Relaxed structures from a DFT study of one CO2 molecule on free-standing monolayer h-BN with a triangular 16-atom hole (ten B and six N) whose 12 rim atoms are replaced by O; the relaxed defect's two sides differ

They can include metastable forms, forms that only their symmetry keeps from distorting, and reference structures, such as a clean host or a free molecule. Many lattices were held, and may come from another functional. Learned potentials proposed many of the starting structures, and made any amorphous part.

A sheet (54 B, 1 C, 46 N and 14 O atoms), relaxed in r2SCAN+rVV10:
115
Lattice="19.9864 0 0 -9.9932 17.3087 0 0 0 14" pbc="T T F"
O 9.994 15.732 5.841
O 5.026 1.325 6.871
O 14.961 1.325 6.862
N 7.476 1.428 6.892
N 9.993 1.441 6.898
N 12.51 1.427 6.886
B 6.186 2.094 6.874
B 13.8 2.093 6.867
B 8.731 2.155 6.884
B 11.255 2.155 6.881
N 6.16 3.555 6.865
N 8.723 3.598 6.864
N 11.264 3.598 6.862
N 13.826 3.555 6.858
O -1.224 3.685 6.865
O 1.225 3.685 6.868
O 3.662 3.688 6.862
O 16.325 3.688 6.855
B -2.45 4.347 6.878
B 0 4.344 6.889
B 2.45 4.347 6.884
B 4.907 4.309 6.871
B 7.444 4.296 6.864
B 9.993 4.32 6.86
B 12.543 4.296 6.859
B 15.079 4.309 6.864
N -2.479 5.788 6.917
N 0 5.787 6.937
N 2.479 5.788 6.924
N 4.976 5.759 6.892
N 7.479 5.753 6.866
N 9.993 5.769 6.856
N 12.508 5.753 6.861
N 15.011 5.759 6.883
B -3.736 6.495 6.915
B -1.241 6.511 6.948
B 3.736 6.495 6.924
B 6.233 6.482 6.887
B 8.739 6.493 6.862
B 11.248 6.493 6.859
B 13.753 6.482 6.879
N -3.745 7.935 6.945
N 6.246 7.932 6.903
N 13.741 7.932 6.895
N 8.749 7.954 6.866
N 11.237 7.954 6.863
B -4.995 8.653 6.929
B 4.996 8.653 6.938
B 7.495 8.668 6.887
B 9.993 8.713 6.863
B 12.492 8.668 6.881
N -4.991 10.095 6.947
N 7.493 10.119 6.893
N 12.494 10.119 6.888
N 9.993 10.196 6.863
B -6.234 10.822 6.921
B 6.234 10.822 6.926
B 8.714 10.903 6.872
B 11.272 10.904 6.871
N -6.216 12.264 6.926
N 6.217 12.264 6.929
O 8.628 12.295 6.862
O 11.358 12.295 6.864
B -7.448 13.008 6.888
B 7.448 13.008 6.887
O -7.407 14.401 6.875
N -4.977 14.412 6.944
N 4.977 14.412 6.941
O 7.407 14.401 6.871
B -6.225 15.134 6.899
B 6.225 15.134 6.894
O -6.188 16.523 6.881
O 6.188 16.523 6.873
N -3.739 16.559 6.929
N 1.247 16.582 6.949
N 3.74 16.559 6.923
B -5.002 17.255 6.893
B -2.499 17.295 6.924
B 0 17.306 6.933
B 2.499 17.294 6.92
B 5.002 17.255 6.885
B 1.242 6.511 6.952
N -1.246 7.946 6.985
N 1.246 7.946 6.989
N 3.745 7.935 6.953
B -2.497 8.658 6.98
B 0 8.665 7.004
B 2.498 8.658 6.986
N -2.495 10.096 7.002
N 0 10.101 7.027
N 2.495 10.096 7.008
N 4.992 10.095 6.955
B -3.741 10.814 6.982
B -1.247 10.817 7.022
B 1.247 10.817 7.025
B 3.742 10.814 6.987
N -3.732 12.253 6.988
N -1.244 12.256 7.026
N 1.244 12.256 7.028
N 3.732 12.253 6.992
B -4.971 12.975 6.955
B -2.487 12.974 7.004
B 0 12.978 7.024
B 2.487 12.974 7.006
B 4.971 12.975 6.956
N -2.486 14.412 6.989
N 0 14.419 7.005
N 2.486 14.412 6.989
B -3.73 15.126 6.956
B -1.244 15.14 6.984
B 1.244 15.14 6.983
B 3.73 15.126 6.953
C 9.993 15.576 6.998
N -1.247 16.582 6.95
O 9.993 15.437 8.159

A sheet (54 B, 1 C, 46 N and 14 O atoms), relaxed in r2SCAN+rVV10:
115
Lattice="19.9864 0 0 -9.9932 17.3087 0 0 0 14" pbc="T T F"
O 1.576 0.926 5.834
C 1.519 0.892 7
O 5.015 1.32 7.068
O 14.952 1.322 7.068
N 7.467 1.424 7.103
N 9.984 1.438 7.115
N 12.501 1.425 7.103
B 6.177 2.09 7.079
B 13.792 2.091 7.08
B 8.722 2.152 7.096
B 11.246 2.152 7.097
N 6.15 3.552 7.071
N 8.713 3.595 7.072
N 11.255 3.595 7.074
N 13.818 3.553 7.075
O -1.232 3.685 7.086
O 1.215 3.69 7.086
O 3.65 3.685 7.074
O 16.317 3.686 7.076
B -2.459 4.346 7.104
B -0.011 4.348 7.114
B 4.898 4.306 7.079
B 7.434 4.293 7.07
B 9.984 4.316 7.068
B 12.534 4.293 7.074
B 15.071 4.306 7.085
B 2.442 4.351 7.1
N 7.469 5.75 7.069
N 2.47 5.789 7.143
N 4.966 5.756 7.099
N 9.984 5.765 7.061
N 12.499 5.75 7.075
N 15.002 5.757 7.11
B 3.728 6.495 7.137
B 6.224 6.479 7.09
B 8.729 6.49 7.065
B 11.239 6.49 7.068
B 13.744 6.48 7.101
N 6.237 7.929 7.106
N 13.732 7.929 7.119
N 8.74 7.951 7.066
N 11.228 7.951 7.071
B 4.987 8.652 7.148
B 7.486 8.665 7.088
B 9.984 8.71 7.066
B 12.483 8.665 7.097
N 7.484 10.116 7.093
N 12.486 10.116 7.102
N 9.985 10.192 7.063
B -6.243 10.821 7.145
B 6.227 10.821 7.132
B 8.706 10.9 7.07
B 11.264 10.9 7.073
N -6.227 12.263 7.146
N 6.211 12.263 7.135
O 8.621 12.289 7.06
O 11.35 12.289 7.061
B -7.46 13.008 7.092
B 7.444 13.009 7.087
O -7.419 14.401 7.071
O 7.404 14.401 7.07
B -6.235 15.127 7.103
B 6.221 15.132 7.098
O -6.191 16.518 7.074
O 6.18 16.522 7.072
N -3.746 16.555 7.146
N 3.732 16.557 7.141
B -5.005 17.25 7.095
B -2.506 17.291 7.143
B 2.491 17.292 7.141
B 4.994 17.252 7.093
N -2.488 5.787 7.153
N -0.009 5.788 7.17
B -3.745 6.493 7.151
B -1.251 6.511 7.188
B 1.233 6.512 7.181
N -3.754 7.933 7.189
N -1.255 7.945 7.232
N 1.238 7.946 7.223
N 3.737 7.934 7.17
B -2.507 8.656 7.229
B -0.009 8.664 7.248
B 2.489 8.657 7.213
B 14.982 8.651 7.166
N -5.001 10.093 7.186
N 2.488 10.095 7.239
N 4.984 10.093 7.167
B -3.751 10.811 7.227
B 3.734 10.812 7.21
N -3.741 12.251 7.231
N 3.725 12.252 7.217
B -4.981 12.971 7.183
B -2.495 12.971 7.249
B 2.48 12.972 7.239
B 4.965 12.973 7.172
N -4.986 14.408 7.165
N -2.494 14.409 7.227
N -0.008 14.417 7.246
N 2.479 14.411 7.221
N 4.972 14.411 7.156
B -3.738 15.122 7.183
B -1.252 15.138 7.22
B 1.237 15.138 7.217
B 3.724 15.124 7.175
N -1.254 16.579 7.179
N 1.239 16.58 7.176
B -0.008 17.304 7.157
N -2.504 10.094 7.255
N -0.008 10.099 7.275
B -1.256 10.815 7.274
B 1.24 10.815 7.266
N -1.252 12.253 7.277
N 1.236 12.254 7.27
B -0.008 12.976 7.269
O 1.447 0.849 8.166
